Calculated properties

* gallium nitride, calcium–indium complex (Ca<sub>Ga</sub>–In<sub>Ga</sub>), 0 charge state, S = 1/2, symmetry close to C1: r²SCAN on HSE06 geometries sum of Ca atomic spin populations 0.04 electrons, sum of Ga atomic spin populations -0.03 electrons, sum of In atomic spin populations 0.00 electrons, sum of N atomic spin populations 0.99 electrons